first transition state in the aqueous cleavage of the Si-H bond of Si(SiH3)2(OH)-H (a cluster model of silicon) by water (helped by H3PO4), 3 further explicit waters, etchant at 1 mol/L, associative path; at this point: Si-O forms and 2 H transfers by B3LYP-D4/C-PCM => Si–H distance to the leaving group 1.545 Å, unsigned wavenumber of the imaginary mode 521 cm^-1, silicon–oxygen separation along the forming bond 1.822 Å, entering group–reaction centre–leaving group angle 167 degrees
the first transition state in the aqueous oxidation of the Si-H bond of Si(SiH3)3-H (a cluster model of silicon) by HO2⁻, 2 further explicit waters, etchant at 1 mol/L, multistep oxidation; at this point: Si-O forms by B3LYP-D4/C-PCM => Si–H distance to the leaving group 1.543 Å, unsigned wavenumber of the imaginary mode 67 cm^-1, silicon–oxygen separation along the forming bond 2.228 Å, entering group–reaction centre–leaving group angle 177 degrees
intermediate in the aqueous cleavage of the Si-H bond of SiH(SiH3)2-H (a cluster model of silicon) by HF, 4 further explicit waters, etchant at 1 mol/L, associative path; at this point: adduct by B3LYP-D4/C-PCM => Si–H distance to the leaving group 1.491 Å, interatomic distance between Si and F in the new bond 1.974 Å, angle between the newly bound group and the leaving group at the reaction center 84 degrees
second transition state in the aqueous cleavage of the Si-H bond of SiH(GeH3)2-H (a cluster model of SiGe) by F⁻ with NH4⁺, 3 further explicit waters, etchant at 1 mol/L, its parts already together, associative path; at this point: Si-H breaks and H transfer by B3LYP-D4/C-PCM => Si–H distance to the leaving group 1.935 Å, unsigned wavenumber of the imaginary mode 566 cm^-1
the transition state of the gas-phase protolysis SiHF2N(CH3)2 + HF → SiF3N(CH3)2 + H2, singlet path by ωB97X-D3(BJ) => r(Si–H) for the bond being broken 1.66 Å, bond order (Mayer) of the Si–H bond undergoing cleavage 0.52, r(H–F) for the bond being broken 1.18 Å, bond order (Mayer) of the H–F bond undergoing cleavage 0.38, interatomic distance R(Si-F) of the incipient bond 1.94 Å, Mayer's bond order for the nascent silicon-fluorine bond 0.55
the gas-phase protolysis SiH(N(CH3)2)(OH)2 + H2O → Si(N(CH3)2)(OH)3 + H2 by ωB97X-D3(BJ) => distance between the Si and H atoms of the reacting bond in the first reactant 1.48 Å, first-reactant Mayer bond order for the Si–H bond that undergoes reaction 0.94, Hirshfeld atomic charge on silicon in reactant 1 0.47 e, r(H-O) for the reacting bond of reactant 2 0.96 Å, Mayer bond order (MBO) of the reactive H–O bond in the second reactant 1.00
the first transition state in the aqueous cleavage of the Si-H bond of SiF3-H by HF with H3O⁺, 3 further explicit waters, etchant at 1 mol/L, its parts already together, associative path; at this point: Si-F forms, Si-O forms and H transfer by B3LYP-D4/C-PCM => Si–H distance to the leaving group 1.460 Å, unsigned wavenumber of the imaginary mode 114 cm^-1
fifth transition state in the aqueous oxidation of the Si-H bond of SiF3-H by H2O2 with F⁻, 3 further explicit waters, etchant at 1 mol/L, its parts already together, multistep oxidation; at this point: H-O forms, Si-H breaks and O-O breaks by B3LYP-D4/C-PCM => Si–H distance to the leaving group 1.554 Å, unsigned wavenumber of the imaginary mode 612 cm^-1
the reactant complex of the gas-phase insertion SiH(N(CH3)2)3 + GeH2 → CH3N(CH3)Si(GeH3)(N(CH3)2)N(CH3)CH3, singlet by ωB97X-D3(BJ) => Si-H bond length (bond that breaks during the reaction) 1.48 Å, Mayer bond order (MBO) of the Si–H bond cleaved during the reaction 1.00, Si-Ge internuclear distance for the bond formed in going from reactants to products 3.22 Å, Mayer bond order of the Si–Ge bond formed in the reaction 0.08, Ge-H internuclear distance for the bond formed in going from reactants to products 3.33 Å, Mayer bond order of the Ge–H bond formed in the reaction 0.00
first transition state in the aqueous cleavage of the Si-H bond of SiH3-H by water (helped by NH3), 3 further explicit waters, etchant at 1 mol/L, associative path; at this point: Si-O forms and H transfer by B3LYP-D4/C-PCM => Si–H distance to the leaving group 1.524 Å, unsigned wavenumber of the imaginary mode 133 cm^-1, silicon–oxygen separation along the forming bond 2.334 Å, entering group–reaction centre–leaving group angle 178 degrees
gas-phase insertion pathway from SiHCl<sub>3</sub> + GeH<sub>2</sub> to GeH<sub>3</sub>SiCl<sub>3</sub> by ωB97X-D3(BJ) => distance between the Si and H atoms of the reacting bond in the first reactant 1.47 Å, first-reactant Mayer bond order for the Si–H bond that undergoes reaction 0.94, Hirshfeld atomic charge on silicon in reactant 1 0.35 e
the gas-phase protolysis SiH3OCH3 + H2 → SiH4 + CH3OH by ωB97X-D3(BJ) => length of the newly formed Si–H bond in the first product 1.48 Å, BO_Mayer(Si–H) of the new bond in product 1 0.96, Hirshfeld charge of Si in the first product 0.29 e, d(H–O) of the new bond in the second product 0.96 Å, Mayer bond order of the second product's new hydrogen–oxygen bond 0.98
second transition state in the aqueous cleavage of the Si-H bond of SiH2(GeH3)-H (a cluster model of SiGe) by F⁻ with NH4⁺, 3 further explicit waters, etchant at 1 mol/L, its parts already together, associative path; at this point: Si-H breaks and H transfer by B3LYP-D4/C-PCM => Si–H distance to the leaving group 1.920 Å, unsigned wavenumber of the imaginary mode 629 cm^-1
product complex of the gas-phase silylation WH2Cp2 + Si2Cl6 → WH(SiCl3)Cp2 + SiHCl3, total electron spin 0 by ωB97X-D3(BJ) => Si-H internuclear distance for the bond formed in going from reactants to products 1.46 Å, Mayer bond order of the Si–H bond formed in the reaction 0.94
protonolysis reaction SiH<sub>2</sub>I<sub>2</sub>(g) + CH<sub>3</sub>SH(g) → SiHI<sub>2</sub>SCH<sub>3</sub>(g) + H<sub>2</sub>(g) by ωB97X-D3(BJ) => distance between the Si and H atoms of the reacting bond in the first reactant 1.48 Å, first-reactant Mayer bond order for the Si–H bond that undergoes reaction 0.94, Hirshfeld atomic charge on silicon in reactant 1 0.24 e, r(H-S) for the reacting bond of reactant 2 1.34 Å, Mayer bond order (MBO) of the reactive H–S bond in the second reactant 0.98
the second intermediate in the aqueous oxidation of the Si-H bond of SiF3-H by H2O2 with F⁻, 3 further explicit waters, etchant at 1 mol/L, its parts already together, multistep oxidation; at this point: adduct by B3LYP-D4/C-PCM => Si–H distance to the leaving group 1.484 Å